Simulation summary

## In₂BiAs in I4̄2d, No. 122
r²SCAN+rVV10 results
density ρ: 6.54 g/cm3
E_hull (compound itself excluded from the hull): 20 meV atom⁻¹
cohesive energy: 2.91 eV per atom
density of states at the Fermi level: 0.00 per eV per atom

## WAlSi in P3212
LDA results
E_f: -0.3 eV per atom

## LiPdGa₂ in Fm3̄m, No. 225
r2SCAN results
modulus of rigidity (G): 35 GPa
elastic modulus: 93 GPa

## LaOTeSe₂ in P4/nmm, No. 129
r²SCAN+rVV10 results
magnetic moment: 0.0 μ_B/atom

## TiGe₂O₆ in P4₂/mnm, No. 136, (110) slab
r²SCAN+rVV10 results
ionization potential (IP): 8.1 eV

## ErPtSi in Pnma, (210) surface
r2SCAN results
work function φ: 3.9 eV

## MgCdZn₂Te₄ in I4̄2m, No. 121
HSE06 results
E_f: -0.7 eV per atom

## Ga₂SiTe in P4̄m2, No. 115
r2SCAN results
E_f: -0.2 eV per atom

## triclinic WO₃
r²SCAN+rVV10 results
modulus of rigidity (G): 43 GPa
elastic modulus: 99 GPa

## CaCo₃O(PO₄)₃ in P2₁/m, No. 11
r²SCAN+U results
modulus of rigidity (G): 36 GPa
elastic modulus: 97 GPa

## SrAl₂SiO₃N₂ in P2₁2₁2₁, No. 19, (001) slab
DD-RSH-CAM, as a correction to r²SCAN results
depth of the DD-RSH-CAM conduction band minimum below the vacuum level: -0.02 eV
IP (DD-RSH-CAM, most stable surface): 6.74 eV

## BiSe2 in C2/m
r²SCAN+D4 results
atomic volume: 28 Å³ per atom

## Ni₅Pt₂ in C2/m, No. 12
r2SCAN results
calculated electronic band gap: 0.0 eV

## BaC₄O₄ in I4/mcm, No. 140, (100) slab
r²SCAN+rVV10 results
electron affinity χ from a semilocal functional: 2.48 eV
semilocal IP: 5.51 eV

## Ni₅Pt in Cmmm, No. 65, (131) slab
r2SCAN results
surface energy γ: 1.9 J/m^2

## IrGa₁₅Bi₈P₈ in C2, No. 5
r²SCAN+rVV10 results
density ρ: 6.60 g/cm3
E_hull (compound itself excluded from the hull): 158 meV atom⁻¹
cohesive energy: 3.34 eV per atom
density of states at the Fermi level: 0.12 per eV per atom